Calculations on tetragonal MgYSn2 intermetallic (#139) with MACE-MPA-0 (machine-learned potential) (remark: without LO-TO splitting) yield a highest zone-center phonon frequency of 210 cm⁻¹. Calculations on Sc3RuAl3Sn2 (P-62m) with SevenNet-l3i5 (machine-learned potential) (remark: without LO-TO splitting) yield a highest zone-center phonon frequency of 330 cm⁻¹. Calculations on hexagonal Mg3Y3Rh2Zn intermetallic (#189) with PET-OMAD-S (machine-learned potential) (remark: without LO-TO splitting) yield a highest zone-center phonon frequency of 276 cm⁻¹. Calculations on rhombohedral Sc2Zr3Zn2 intermetallic (#160) with DFT-PBEsol (remark: without LO-TO splitting) yield a highest zone-center phonon frequency of 229 cm⁻¹. Calculations on orthorhombic TiCo3Al2 intermetallic (#65) with PET-OMat-S (machine-learned potential) (remark: without LO-TO splitting) yield a highest zone-center phonon frequency of 384 cm⁻¹. With PET-OMat-S (machine-learned potential), we obtain for rhombohedral BaCu2In intermetallic (#166) (remark: without LO-TO splitting) a highest zone-center phonon frequency of 178 cm⁻¹. With PET-OMat-S (machine-learned potential), we obtain for orthorhombic scandium rhodium selenide (Sc7Rh2Se2) (#44) (remark: without LO-TO splitting) a highest zone-center phonon frequency of 263 cm⁻¹. With DFT-PBEsol, we obtain for tetragonal CoPt intermetallic (#141) (remark: without LO-TO splitting) a highest zone-center phonon frequency of 202 cm⁻¹. With PET-OMat-S (machine-learned potential), we obtain for CsLiI2 (Immm) (remark: without LO-TO splitting) a highest zone-center phonon frequency of 302 cm⁻¹. Calculations on hexagonal SrPd2In intermetallic (#194) with DFT-PBEsol (remark: without LO-TO splitting) yield a highest zone-center phonon frequency of 189 cm⁻¹. Calculations on tetragonal calcium iridium cobalt silicide (CaIrCoSi2) (#119) with DFT-r2SCAN (remark: without LO-TO splitting) yield a highest zone-center phonon frequency of 422 cm⁻¹. With DFT-r2SCAN, we obtain for MnCo2Al3 (P4/mmm) (remark: doubtful; without LO-TO splitting) a highest zone-center phonon frequency of 414 cm⁻¹. With PET-MAD-S 1.6 (machine-learned potential), we obtain for NbRuGe (P-6m2) (remark: without LO-TO splitting) a highest zone-center phonon frequency of 243 cm⁻¹. Calculations on hexagonal titanium gallium aluminum nitride (Ti4GaAlN2) (#187) with PET-OMAD-S (machine-learned potential) (remark: without LO-TO splitting) yield a highest zone-center phonon frequency of 614 cm⁻¹. Calculations on monoclinic titanium tungsten nickel silicide (TiWNi2Si2) (#11) with DFT-PBEsol (remark: without LO-TO splitting) yield a highest zone-center phonon frequency of 440 cm⁻¹. Calculations on cubic TiCoNiZn intermetallic (#216) with SevenNet-l3i5 (machine-learned potential) (remark: without LO-TO splitting) yield a highest zone-center phonon frequency of 213 cm⁻¹.